Simulation summary

Compound; Space group; Functional; Density ρ [g/cm3]; E_hull (compound itself excluded from the hull) [meV atom⁻¹]; Energy of cohesion [eV atom⁻¹]; experiment
stannite Cu₂CdSiTe₄; #121; r2SCAN; 5.77; 10; 3.06; density = 5.8811 g/cm³ (tetragonal, calculated from X-ray cell)